DFT results

[GW (G0W0@HSE06)] GeCl₃ (R3̄), under 4 GPa: calculated energy band gap = 6.72 eV
[HSE06] Ti₂BiAs (R3̄m), in the unit cell of Zr₂BiAs: calculated energy band gap = 0.00 eV
[WC] V₂Cr₃ (I4/mmm): calculated energy band gap = 0.00 eV
[HSE06] MgSn₂Bi₂ (Cmc2₁): calculated energy band gap = 0.00 eV
[HSE06+D3] CS2 (Pbcn): calculated energy band gap = 4.08 eV
[QSGW] GaAlAs2 (P3m1), on the lattice of InAlAs2: calculated energy band gap = 1.42 eV
[TASK] CsY₅S₈ (C2/m), -1.2% equibiaxial strain in (001): calculated energy band gap = 3.33 eV
[LDA] AlSeCl (Pmmn), under 0.5 GPa: calculated energy band gap = 1.12 eV